Relaxed structures from a DFT study of Ta on Si's site at the C core of the 90° Shockley partial in SiC (F-43m)

They can include metastable forms and reference structures, such as a clean host or a free molecule. Learned potentials proposed many of the starting structures, and made any amorphous part.

The defect in the dipole's cell (C288Si287Ta, charge +1), relaxed in r2SCAN:
576
Lattice="15.0888 -15.1411 0.0158 16.9147 15.1411 -0.0209 0 0 12.3218" pbc="T T T"
C 15.711 -12.927 0.013
Si 17.463 -12.284 0.014
C 12.054 -10.413 0.015
C 17.394 -10.398 0.009
Si 13.839 -9.775 0.012
C 8.441 -7.876 0.018
C 13.822 -7.883 0.008
Si 15.608 -7.253 0.006
C 15.643 -5.364 0.004
Si 22.689 -4.798 0.015
Si 6.601 -4.692 0.012
C 22.732 -2.915 0.013
C 27.842 -2.917 -0.001
C 6.526 -2.803 0.008
Si 2.881 -2.197 0.012
Si 14.032 -2.197 0
C 2.624 -0.309 0.033
C 14.293 -0.314 0.001
Si 0.828 0.322 0.002
Si 6.054 0.361 0.018
C 16.277 2.211 -0.005
C 27.264 2.168 0.01
Si 29.047 2.837 -0.004
Si 12.824 2.898 -0.003
C 18.152 4.733 -0.002
C 23.546 4.684 0.026
C 12.867 4.765 0.002
Si 25.344 5.342 0.002
Si 14.629 5.376 -0.001
Si 19.947 5.355 0.002
C 9.339 7.24 -0.007
C 14.636 7.256 0.002
C 19.966 7.253 0.001
Si 11.102 7.847 0.013
Si 16.402 7.883 -0.004
Si 21.755 7.889 0.007
C 11.079 9.713 0.039
C 16.366 9.771 -0.008
C 21.732 9.79 -0.003
Si 12.825 10.348 -0.002
Si 18.132 10.406 -0.008
C 18.036 12.296 -0.015
Si 14.471 12.901 -0.016
Si 24.488 -2.348 0.141
Si 10.914 0.501 0.137
Si 23.532 2.759 0.055
C 24.986 -0.53 0.533
C 26.43 -0.512 1.213
Si 8.815 0.506 1.166
C 9.411 -2.731 1.449
C 20.031 -10.368 1.53
Si 16.509 -9.77 1.549
C 11.129 -7.884 1.55
C 16.49 -7.885 1.546
C 21.774 -7.884 1.535
Si 18.261 -7.252 1.543
Si 23.543 -7.299 1.545
Si 12.931 -7.25 1.549
C 12.966 -5.351 1.548
C 18.289 -5.37 1.541
C 7.55 -5.295 1.549
Si 20.062 -4.757 1.541
Si 9.368 -4.658 1.509
Si 14.771 -4.728 1.545
C 20.143 -2.872 1.535
C 14.878 -2.836 1.546
Si 26.937 -2.357 1.528
Si 21.913 -2.278 1.546
Si 11.338 -2.15 1.526
Si 16.694 -2.204 1.536
C 22.156 -0.384 1.483
C 16.934 -0.318 1.523
Si 18.757 0.31 1.494
Si 30.22 0.309 1.506
C 3.262 2.228 1.536
C 13.647 2.22 1.538
C 18.959 2.199 1.524
C 8.449 2.319 1.465
Si 15.424 2.85 1.537
Si 20.789 2.805 1.529
Si 26.24 2.756 1.538
Si 4.985 2.903 1.517
Si 10.2 2.946 1.523
C 15.495 4.737 1.539
C 20.845 4.71 1.54
C 26.238 4.68 1.539
C 10.22 4.796 1.535
Si 6.697 5.4 1.506
Si 11.989 5.38 1.541
Si 17.274 5.367 1.538
C 17.291 7.258 1.538
C 22.667 7.253 1.549
Si 13.748 7.87 1.543
Si 19.071 7.89 1.539
C 13.715 9.752 1.542
C 19.042 9.787 1.536
Si 15.47 10.384 1.531
Si 20.823 10.431 1.536
C 15.383 12.27 1.518
Si 17.124 12.924 1.522
C 16.914 14.818 1.515
C 13.053 -12.939 1.555
Si 14.825 -12.293 1.555
C 14.738 -10.406 1.552
Si 11.131 -9.795 1.553
Si 7.543 -7.225 1.56
C 23.536 -5.45 1.552
Si 25.282 -4.849 1.615
C 3.828 -2.813 1.557
Si 5.614 -2.143 1.57
C 5.34 -0.257 1.615
C 11.756 -0.299 1.588
Si 3.488 0.343 1.566
Si 13.499 0.329 1.556
C 24.378 2.104 1.648
Si 22.65 5.332 1.565
C 11.988 7.245 1.552
C 25.242 -3.002 1.697
Si 23.899 0.226 1.844
C 9.093 -0.276 2.893
Ta 27.434 0.235 2.883
Si 8.603 -2.102 3.022
C 29.43 -0.379 3.047
Si 21.331 0.269 3.014
Si 7.58 2.947 3.014
C 7.58 4.802 3.041
C 15.718 -12.928 3.095
Si 17.471 -12.286 3.096
C 12.052 -10.412 3.095
C 17.396 -10.403 3.089
Si 13.842 -9.774 3.092
Si 19.152 -9.761 3.081
C 8.44 -7.879 3.098
C 13.824 -7.884 3.088
C 19.131 -7.889 3.081
Si 15.61 -7.254 3.086
Si 20.894 -7.276 3.077
Si 10.236 -7.225 3.086
C 15.645 -5.365 3.083
C 20.901 -5.418 3.081
C 10.257 -5.301 3.072
Si 22.665 -4.849 3.086
Si 12.081 -4.701 3.087
Si 17.43 -4.735 3.081
Si 6.653 -4.634 3.095
C 22.672 -3.02 3.083
C 27.856 -2.875 3.089
C 12.164 -2.804 3.095
C 17.532 -2.848 3.077
C 6.648 -2.668 3.093
Si 2.875 -2.199 3.092
Si 14.023 -2.19 3.088
Si 19.32 -2.225 3.073
C 2.632 -0.308 3.091
C 14.295 -0.307 3.109
C 19.542 -0.336 3.053
Si 0.839 0.322 3.079
Si 10.865 0.347 3.09
Si 16.102 0.324 3.082
C 11.015 2.238 3.058
C 16.284 2.212 3.074
C 21.655 2.157 3.092
C 27.221 2.247 3.091
C 5.823 2.352 3.069
Si 18.084 2.841 3.069
Si 29.067 2.843 3.076
Si 12.789 2.854 3.073
C 12.846 4.736 3.08
C 18.158 4.735 3.075
C 23.544 4.682 3.127
Si 25.345 5.34 3.091
Si 9.343 5.399 3.071
Si 14.618 5.362 3.078
Si 19.954 5.359 3.08
C 14.629 7.245 3.081
C 9.339 7.254 3.078
C 19.977 7.264 3.079
Si 11.107 7.846 3.096
Si 16.398 7.878 3.079
Si 21.77 7.907 3.085
C 11.091 9.705 3.121
C 16.363 9.767 3.076
C 21.763 9.83 3.077
Si 12.828 10.356 3.084
Si 18.129 10.403 3.075
C 18.031 12.294 3.067
Si 14.513 12.884 3.061
Si 6.018 0.502 3.217
Si 23.522 2.761 3.179
Si 24.35 -2.352 3.257
C 23.847 -0.513 3.721
Si 8.109 0.511 4.251
C 22.304 -0.502 4.396
C 8.439 2.321 4.549
C 13.049 -12.939 4.635
Si 14.823 -12.295 4.637
C 14.737 -10.408 4.633
C 20.03 -10.363 4.63
Si 11.148 -9.77 4.639
Si 16.509 -9.772 4.629
C 11.139 -7.869 4.626
C 16.489 -7.887 4.626
C 21.778 -7.88 4.618
Si 18.259 -7.255 4.622
Si 23.546 -7.285 4.633
Si 7.541 -7.226 4.639
Si 12.936 -7.244 4.627
C 12.971 -5.35 4.622
C 18.286 -5.376 4.621
C 23.544 -5.428 4.639
C 7.549 -5.298 4.635
Si 20.058 -4.768 4.619
Si 9.365 -4.66 4.624
Si 14.775 -4.728 4.623
C 20.133 -2.893 4.616
C 3.81 -2.832 4.627
C 14.884 -2.84 4.622
C 9.403 -2.733 4.62
Si 21.902 -2.33 4.606
Si 26.967 -2.304 4.642
Si 16.695 -2.204 4.618
Si 5.579 -2.144 4.631
C 26.718 -0.4 4.607
C 16.936 -0.318 4.617
Si 13.435 0.34 4.645
Si 18.735 0.315 4.598
Si 30.211 0.31 4.609
C 3.256 2.228 4.626
C 13.635 2.222 4.618
C 18.946 2.205 4.613
Si 15.421 2.847 4.614
Si 20.769 2.822 4.617
Si 4.982 2.91 4.622
Si 10.195 2.901 4.596
C 15.492 4.735 4.618
C 20.838 4.721 4.625
C 26.271 4.733 4.635
C 10.216 4.768 4.606
Si 22.642 5.345 4.648
Si 6.7 5.4 4.592
Si 11.983 5.37 4.622
Si 17.273 5.364 4.616
C 11.987 7.238 4.633
C 17.29 7.255 4.618
C 22.663 7.261 4.63
Si 13.747 7.866 4.622
Si 19.07 7.885 4.619
C 13.717 9.747 4.621
C 19.039 9.779 4.615
Si 15.471 10.386 4.619
Si 20.817 10.422 4.615
C 15.384 12.274 4.613
Si 17.127 12.927 4.611
C 16.924 14.823 4.606
Si 25.299 -4.831 4.677
C 25.279 -2.972 4.73
Si 11.295 -2.152 4.65
C 5.167 -0.283 4.684
C 11.575 -0.268 4.693
Si 3.426 0.335 4.652
C 24.551 2.152 4.743
Si 26.317 2.846 4.672
Si 24.95 0.278 4.968
C 7.828 -0.283 5.961
Si 21.502 0.261 6.042
Si 19.332 -2.221 6.148
Si 8.321 -2.136 6.094
C 19.629 -0.338 6.096
C 29.368 -0.34 6.138
Si 16.09 0.323 6.149
Si 27.581 0.277 6.12
C 21.685 2.16 6.134
C 5.875 2.256 6.146
Si 7.589 2.934 6.102
C 7.579 4.79 6.126
Si 9.344 5.386 6.145
Si 14.481 12.902 6.15
C 15.715 -12.926 6.18
Si 17.465 -12.283 6.177
C 12.054 -10.412 6.176
C 17.396 -10.397 6.17
Si 13.84 -9.774 6.175
Si 19.15 -9.742 6.163
C 8.44 -7.872 6.183
C 13.823 -7.882 6.169
C 19.137 -7.869 6.162
Si 15.609 -7.253 6.167
Si 20.906 -7.256 6.159
Si 10.24 -7.234 6.168
C 15.644 -5.363 6.165
C 20.927 -5.381 6.162
C 10.272 -5.325 6.152
Si 22.698 -4.789 6.178
Si 6.601 -4.692 6.174
Si 12.09 -4.712 6.163
Si 17.431 -4.734 6.162
C 22.752 -2.9 6.177
C 27.852 -2.918 6.17
C 6.526 -2.802 6.169
C 12.194 -2.822 6.16
C 17.536 -2.845 6.158
Si 2.883 -2.197 6.178
Si 14.032 -2.196 6.161
C 2.629 -0.309 6.203
C 14.292 -0.313 6.162
Si 0.834 0.323 6.182
Si 6.054 0.362 6.18
C 16.277 2.212 6.155
C 27.266 2.164 6.173
C 11.071 2.347 6.151
Si 18.076 2.843 6.152
Si 23.53 2.768 6.231
Si 29.05 2.838 6.165
Si 12.824 2.899 6.158
C 18.152 4.734 6.159
C 23.545 4.689 6.191
C 12.867 4.765 6.162
Si 25.343 5.349 6.176
Si 14.629 5.377 6.159
Si 19.947 5.356 6.164
C 9.34 7.242 6.154
C 14.636 7.257 6.162
C 19.966 7.254 6.162
Si 11.104 7.849 6.176
Si 16.402 7.884 6.16
Si 21.755 7.89 6.168
C 11.082 9.715 6.201
C 16.367 9.771 6.159
C 21.732 9.79 6.159
Si 12.829 10.348 6.165
Si 18.132 10.406 6.156
C 18.037 12.296 6.153
Si 24.519 -2.325 6.325
Si 10.915 0.501 6.297
C 25.052 -0.497 6.771
Si 8.815 0.506 7.327
C 26.581 -0.493 7.483
C 9.411 -2.731 7.61
C 22.161 -0.381 7.639
C 8.449 2.319 7.626
C 13.054 -12.935 7.715
Si 14.819 -12.293 7.718
C 14.739 -10.405 7.713
C 20.032 -10.367 7.691
Si 11.13 -9.798 7.718
Si 16.508 -9.77 7.71
C 11.129 -7.884 7.71
C 16.491 -7.884 7.706
C 21.776 -7.883 7.696
Si 12.93 -7.251 7.71
Si 18.261 -7.251 7.703
Si 23.545 -7.296 7.707
Si 7.542 -7.223 7.724
C 12.966 -5.351 7.708
C 18.291 -5.37 7.702
C 23.541 -5.447 7.714
C 7.55 -5.293 7.711
Si 20.064 -4.755 7.702
Si 9.368 -4.657 7.671
Si 14.771 -4.728 7.706
C 20.146 -2.87 7.694
C 3.828 -2.814 7.721
C 14.877 -2.836 7.706
Si 21.917 -2.274 7.706
Si 26.962 -2.332 7.716
Si 16.693 -2.204 7.697
Si 5.614 -2.143 7.732
Si 11.338 -2.15 7.687
C 11.757 -0.299 7.748
C 16.933 -0.318 7.683
Si 3.49 0.344 7.732
Si 13.499 0.329 7.717
Si 18.755 0.311 7.654
Si 30.184 0.313 7.687
C 3.264 2.229 7.699
C 13.647 2.22 7.699
C 18.958 2.199 7.685
Si 26.26 2.737 7.722
Si 20.788 2.807 7.691
Si 4.986 2.904 7.679
Si 10.2 2.946 7.684
Si 15.424 2.85 7.698
C 15.494 4.738 7.7
C 20.844 4.711 7.702
C 26.24 4.672 7.704
C 10.22 4.795 7.696
Si 22.648 5.335 7.729
Si 6.698 5.401 7.667
Si 11.989 5.379 7.702
Si 17.274 5.367 7.699
C 11.989 7.243 7.712
C 17.291 7.258 7.701
C 22.666 7.256 7.711
Si 13.748 7.87 7.704
Si 19.071 7.89 7.701
C 13.715 9.749 7.706
C 19.043 9.786 7.699
Si 15.466 10.391 7.698
Si 20.823 10.431 7.699
C 15.374 12.279 7.689
Si 17.115 12.928 7.69
C 16.893 14.821 7.687
Si 25.289 -4.843 7.779
C 5.342 -0.256 7.778
C 24.377 2.111 7.814
C 25.262 -2.996 7.866
Si 23.902 0.235 8.024
C 9.093 -0.276 9.054
Si 27.403 0.27 9.123
C 17.395 -10.403 9.25
Si 19.151 -9.761 9.242
C 13.822 -7.887 9.248
C 19.13 -7.889 9.242
Si 15.608 -7.255 9.246
Si 20.894 -7.276 9.238
Si 10.235 -7.227 9.247
C 15.644 -5.366 9.244
C 20.901 -5.419 9.241
C 10.257 -5.301 9.233
Si 22.665 -4.851 9.246
Si 12.081 -4.702 9.248
Si 17.429 -4.736 9.241
C 22.67 -3.023 9.24
C 17.531 -2.848 9.237
Si 14.023 -2.19 9.249
Si 19.319 -2.225 9.232
Si 8.603 -2.102 9.183
C 19.541 -0.336 9.212
C 29.277 -0.336 9.181
Si 0.827 0.323 9.239
Si 16.101 0.324 9.243
Si 21.331 0.268 9.172
C 11.015 2.238 9.219
C 16.284 2.212 9.235
C 27.242 2.166 9.229
C 5.824 2.352 9.231
Si 18.083 2.841 9.231
Si 29.034 2.824 9.227
Si 7.58 2.947 9.175
Si 12.789 2.854 9.234
C 12.846 4.736 9.241
C 18.158 4.734 9.237
C 7.58 4.801 9.201
Si 25.347 5.335 9.25
Si 9.343 5.398 9.231
Si 14.618 5.362 9.24
Si 19.953 5.359 9.242
C 14.629 7.245 9.243
C 9.338 7.252 9.239
C 19.977 7.264 9.24
Si 16.397 7.88 9.24
Si 21.77 7.907 9.247
C 16.361 9.769 9.238
C 21.763 9.83 9.238
Si 18.127 10.405 9.236
C 18.028 12.295 9.23
Si 14.466 12.914 9.22
C 15.716 -12.927 9.256
Si 17.468 -12.286 9.257
C 12.05 -10.421 9.254
Si 13.835 -9.779 9.251
C 8.44 -7.88 9.259
Si 6.653 -4.634 9.257
C 27.847 -2.903 9.259
C 12.164 -2.805 9.256
C 6.648 -2.668 9.255
Si 2.871 -2.199 9.253
C 2.626 -0.307 9.253
C 14.295 -0.307 9.27
Si 10.865 0.347 9.251
C 21.654 2.156 9.253
Si 23.523 2.764 9.341
C 23.542 4.685 9.289
Si 11.106 7.843 9.258
C 11.09 9.698 9.283
Si 12.826 10.354 9.251
Si 24.348 -2.352 9.413
Si 6.02 0.502 9.379
C 23.832 -0.517 9.86
Si 8.11 0.511 10.412
C 22.298 -0.507 10.554
C 26.718 -0.38 10.694
Si 30.153 0.31 10.74
C 8.439 2.321 10.71
C 13.037 -12.939 10.791
Si 14.812 -12.299 10.793
C 14.733 -10.41 10.793
C 20.029 -10.364 10.791
Si 11.148 -9.777 10.793
Si 16.505 -9.774 10.789
C 11.139 -7.872 10.787
C 16.487 -7.888 10.787
C 21.776 -7.882 10.779
Si 18.257 -7.256 10.782
Si 23.544 -7.288 10.794
Si 7.541 -7.227 10.799
Si 12.935 -7.246 10.787
C 12.971 -5.352 10.783
C 18.283 -5.377 10.782
C 23.54 -5.432 10.799
C 7.549 -5.299 10.795
Si 20.055 -4.77 10.779
Si 25.296 -4.834 10.834
Si 9.365 -4.661 10.785
Si 14.774 -4.729 10.784
C 20.128 -2.895 10.775
C 3.81 -2.832 10.786
C 14.884 -2.841 10.783
C 9.403 -2.734 10.781
Si 21.895 -2.335 10.761
Si 26.951 -2.277 10.783
Si 11.296 -2.152 10.811
Si 16.695 -2.205 10.778
Si 5.579 -2.144 10.791
C 5.167 -0.283 10.844
C 16.936 -0.319 10.778
Si 3.426 0.335 10.809
Si 13.435 0.34 10.806
Si 18.736 0.314 10.758
C 3.255 2.228 10.786
C 13.635 2.222 10.779
C 18.946 2.204 10.774
Si 15.421 2.846 10.775
Si 20.769 2.82 10.777
Si 26.33 2.815 10.794
Si 4.981 2.909 10.782
Si 10.195 2.901 10.757
C 15.492 4.735 10.779
C 20.837 4.72 10.786
C 26.276 4.715 10.785
C 10.216 4.767 10.767
Si 22.642 5.344 10.808
Si 6.699 5.398 10.753
Si 11.983 5.368 10.783
Si 17.273 5.363 10.777
C 11.987 7.235 10.794
C 17.29 7.254 10.778
C 22.663 7.261 10.792
Si 13.747 7.864 10.784
Si 19.07 7.885 10.78
C 13.716 9.742 10.784
C 19.039 9.779 10.775
Si 15.464 10.393 10.775
Si 20.817 10.421 10.776
C 15.369 12.286 10.766
Si 17.113 12.929 10.766
C 16.887 14.823 10.753
C 25.271 -2.98 10.886
C 11.575 -0.268 10.854
C 24.551 2.141 10.894
Si 24.959 0.256 11.074
C 7.828 -0.284 12.122
Si 21.503 0.257 12.201
Si 27.548 0.279 12.207
Si 19.148 -9.744 12.324
C 19.134 -7.872 12.323
Si 20.903 -7.26 12.319
Si 10.24 -7.236 12.327
C 20.92 -5.387 12.323
C 10.272 -5.327 12.313
Si 12.09 -4.713 12.323
Si 17.43 -4.735 12.322
C 12.195 -2.823 12.321
C 17.535 -2.846 12.319
Si 19.331 -2.223 12.308
Si 8.322 -2.137 12.255
C 19.629 -0.34 12.257
C 29.346 -0.34 12.305
Si 16.09 0.323 12.31
C 21.686 2.156 12.293
C 5.875 2.256 12.306
C 11.071 2.347 12.313
Si 18.077 2.842 12.313
Si 7.589 2.933 12.262
C 7.578 4.789 12.287
Si 9.344 5.385 12.306
